{"formula": "Si2Cl6 adsorbed on hydroxylated wurtzite ZnO(10-10), with 3.0 terminal OH, 3.0 bridging OH and 3.0 H2O per nm²", "case": "molecular adsorption, coverage 0.75 nm⁻²", "xc": "ωB97M-V//r2SCAN+rVV10", "remark": "not checked against measurements; at best metastable, as a reacted form is lower in r2SCAN+rVV10; a bond of the surface opens", "adsorption energy, negative when adsorption is favourable [eV]": -1.39}
{"formula": "amorphous indium gallium zinc oxide with an atomic ratio of In:Ga:Zn = 3:1:2", "case": "Ga atom (bonded to 4 O; 2.72 Å from the defect) at interstitial H (charge +1; as a hydroxyl; nearest metals Ga at 2.7 Å, In at 2.8 Å, In at 2.8 Å, In at 2.8 Å and Zn at 2.9 Å)", "xc": "r²SCAN", "remark": "such values missed their lab check; a learned potential made the glass; includes a lasting rearrangement of the glass", "NQCC C_Q for Ga-71 [MHz]": -13.9, "EFG asymmetry parameter η": 0.52}
{"formula": "step Ni(CH3N(CH2)CH2CH2N(CH3)CH3)* → Ni* + CH3N(CH2)CH2CH2N(CH3)CH3* on the Al/Ni-terminated NiAl(110) surface", "xc": "optB88-vdW//rev-vdW-DF2", "remark": "the same calculation in rev-vdW-DF2 missed its lab check; the saddle has no imaginary mode on a rigid slab; DFT didn't follow the whole path", "activation energy from the adsorbed reactant [eV]": 0.89}
{"formula": "gas-phase dissociative ionization e⁻ + MoCp(allyl)(CO) → MoCp(CO) + allyl⁺ + 2 e⁻", "xc": "PBE0-D3(BJ)//ωB97X-D3(BJ)", "remark": "not checked against measurements; a ground state's spin is unsure", "thermochemical threshold at 0 K [eV]": 11.49}
{"formula": "pristine monoclinic HfO2(-111)", "case": "recoil ejection of O from the surface, one trajectory with 10.97 eV imparted along the outward normal to the topmost atom, O, held to the surface by 2 O-Hf bonds, 1.31 nm² surface cell at 0 K", "xc": "r2SCAN molecular dynamics", "local magnetic moment in the atomic spheres of the O at 56.59 fs [Bohr magnetons]": 1.21, "local magnetic moment in the atomic spheres of the O at 69.07 fs [Bohr magnetons]": 1.24}
{"formula": "the gas-phase ion-pair formation e⁻ + Ta(O)Me2 → Ta(O)Me⁺ + CH3⁻ + e⁻", "xc": "ωB97M-V//ωB97X-D3(BJ)", "remark": "not checked against measurements", "thermochemical threshold at 0 K [eV]": 10.68}
{"formula": "amorphous indium gallium zinc oxide (In:Ga:Zn = 1:4:1 in atomic ratio) with interstitial oxygen", "case": "at a site where it rests at charge 0 as a peroxide ion, with O bonded to Ga at 1.84 Å, Zn at 2.04 Å, and O bonded to In at 2.22 Å, Ga at 2.28 Å, Fermi level at the conduction band minimum, against ½O2", "xc": "HISS", "remark": "a learned potential made the glass; not checked against measurements, and a related check on crystals missed; a single hole may be bound too weakly; one site in one model; includes a lasting rearrangement of the glass; a lower form of another sort isn't counted", "formation energy in charge state -1 [eV]": -0.11}
{"formula": "gaseous InH2(tBu)⁺", "case": "doublet, cation of: (tert-butyl)dihydridoindium", "xc": "ωB97X-D3(BJ)", "vibrational zero-point energy [eV]": 3.594}
{"formula": "nitrogen on the oxygen site near the interface of a-HfO2 on a-InGaZn4O7", "case": "0.5 Å from interface 1 on the amorphous InGaZn4O7 side", "xc": "HSE06", "remark": "one site in one model; the glass itself may hold the carrier; this method missed its lab check", "thermodynamic charge-state transition energy (+1/-1) measured from the valence band top of amorphous InGaZn4O7 [eV]": 1.71}
{"formula": "dissociative (e,2e) ionization of gas-phase Hf(NH2)4 to NH2⁺ and neutral Hf(NH2)3", "xc": "r2SCAN-D4//ωB97X-D3(BJ)", "remark": "not checked against measurements", "thermochemical threshold at 0 K [eV]": 15.43}
{"formula": "Si(100)-(2×1), with one Cl on each dimer atom", "case": "one impact of a neutral 50 eV Ar atom, incident at 75° from the normal, on a line that passes 1.52 Å from Cl 1.9 Å above the top and 0.90 Å from Cl 1.9 Å above the top, slab at 0 K, depths below the host's highest atom, negative above it", "xc": "r2SCAN molecular dynamics", "remark": "one trajectory, not a mean", "potential energy change at 0.8 fs [eV]": -0.01, "potential energy change at 5 fs [eV]": -0.01, "potential energy change at 9.2 fs [eV]": -0.02, "potential energy change at 13.4 fs [eV]": -0.02, "potential energy change at 17.6 fs [eV]": 0.01, "potential energy change at 21.7 fs [eV]": 0.11}
{"formula": "surface reaction CH2NH2_ads → CH2NH_ads + H_ads on IrAl(110), Al/Ir termination", "xc": "harmonic transition-state theory on optB88-vdW//rev-vdW-DF2", "remark": "the same calculation in rev-vdW-DF2 missed its lab check on barriers", "log10(k_f/s⁻¹) at 200 °C": 4.4, "log10(k_f/s⁻¹) at 300 °C": 5.9, "log10(k_f/s⁻¹) at 400 °C": 7.0, "300 °C reverse rate constant per site at unit coverages, log10(k/s⁻¹)": 3.2}
{"formula": "β-ZrF4 (100) surface", "case": "reaction Zr(NH2)3* + F* + NH3(g) → Zr(NH2)4* + HF(g) at a top Zr atom (originally bonded to 6 F), 1.54 nm² supercell", "xc": "HSE06-D3(BJ)//r2SCAN+rVV10", "remark": "not checked against measurements; a state may be metastable", "ΔE_uptake of the ligand [eV]": 1.17}
{"formula": "clean Ru(0001)", "case": "ordered monolayer of the phosphonic acid C12H24F3O3P (R-PO(OH)2 → RPO3H* + ½ H2, R = 12,12,12-trifluorododecyl), packing density 4.54 molecules/nm², 2 per supercell", "xc": "r2SCAN+rVV10 on rev-vdW-DF2 geometries", "remark": "this kind of calculation missed its lab check; such changes were mostly too negative", "coating-induced work function change [eV]": -1.15}
{"formula": "Si-terminated (210) surface of TiSi (indexed with b < c < a) with a layer of adsorbed Cl atoms", "case": "supercell area of 0.97 nm²", "xc": "optB88-vdW//rev-vdW-DF2", "remark": "not checked against measurements; at best metastable in rev-vdW-DF2; may be far too high, as forms that rebuild the surface were set aside", "E_form per adsorbate (mean, 13.3 nm⁻², Cl2(g) reference) [eV]": -1.33}
{"formula": "LaPdCd2", "sg": "Cmcm", "case": "r²SCAN geometry, a < c < b setting", "xc": "LAK + Boltzmann transport with a constant mean free path", "remark": "not checked against measurements", "transverse Lorentz-force magnetoresistance Δρ/ρ (mean over three axes, B × MFP = 100 T nm) [%]": 2.6, "transverse Lorentz-force magnetoresistance Δρ/ρ (mean over three axes, B × MFP = 1000 T nm) [%]": 68, "longitudinal Lorentz-force magnetoresistance Δρ/ρ_0 (three-axis mean, B × mean free path = 100 T nm) [%]": 1.2, "longitudinal Lorentz-force magnetoresistance Δρ/ρ_0 (three-axis mean, B × mean free path = 1000 T nm) [%]": 23}
{"formula": "elementary step *CH + *O → *C + *OH over Mo(111)", "xc": "RPBE//rev-vdW-DF2", "remark": "not checked against measurements", "surface reaction energy ΔE, each adsorbate in its own cell [eV]": 0.40}
{"formula": "interstitial carbon near the interfaces of SiO2 on the polar basal faces of 4H-SiC", "case": "d = 0.5 Å on the 4H-SiC side of interface 1 with SiO2, Si face (0001), bonding 2C+1Si (q = +2), 1C+3Si (q = -2)", "xc": "HSE06", "remark": "one site in one model; shallow levels aren't counted; a lower state of another sort isn't counted", "lowest-formation-energy charge state with the Fermi level at the valence band edge of 4H-SiC [e]": 2, "defect charge state with the Fermi level at the conduction band edge of 4H-SiC [e]": -1}
{"formula": "gas-phase dissociation InMe2(hfac) → InMe2 + hfac", "case": "hfac: hexafluoroacetylacetonato", "xc": "ωB97M-V//ωB97X-D3(BJ)", "remark": "not checked against measurements", "dissociation energy at 0 K [eV]": 4.44}
{"formula": "V_O near the a-Al2O3/a-SiO2 interface", "case": "5.9 Å from interface 1 in a-SiO2, coordinated by 2 Si", "xc": "HSE06", "remark": "one site in one model; not converged with the cell's size; this method missed its lab check", "effective U for charge state +1 [eV]": 0.09, "effective U for charge state 0 [eV]": 3.07, "effective U for charge state -1 [eV]": 0.56}
{"formula": "zinc-blende CdS", "sg": "F-43m", "case": "As on Cd's site", "xc": "HSE06", "d_NN(As–S) at q = +3 [Å]": 2.22, "displacement of As from the lattice site in charge state +3 [Å]": 0.02, "d_NN(As–S) at q = +1 [Å]": 2.39, "displacement of As from the lattice site in charge state +1 [Å]": 0.10}
{"formula": "gaseous Se(OMe)⁺", "case": "triplet, cation of: methoxoselenium", "xc": "ωB97X-D3(BJ)", "distance between Se and O [Å]": 1.670}
{"formula": "amorphous InGaZnO4 (cooled at 3 K/ps)", "case": "Ga atom (bonded to 4 O at 1.80 to 1.88 Å), defect-free, quenched sample 2", "xc": "LAK on r2SCAN geometries", "remark": "such values missed their lab check; a learned potential made the glass", "NQCC C_Q for Ga-71 [MHz]": -14.4}
{"formula": "CCHCHCHCCHCH2CO on Rh(211)", "xc": "rev-vdW-DF2", "remark": "this method missed its lab check", "ΔE_form with CH4, H2O and H2 gases as the energy reference [eV]": 6.88}